Computed values

Within r2SCAN, CoMnV6 (space group Cmmm) (+0.75% biaxial strain in the (010) plane) is found to have a volume of 12 Å³/atom. Within r2SCAN, PbZrBaO5 (space group C2/c) is found to have an onset of strong absorption (10 per μm) of 2.599 eV, a reflectance at 589 nm of 18.10 %, a refractive index at 589 nm of 2.474, a refractive index at 193 nm of 2.140 and an extinction coefficient at 193 nm of 1.124.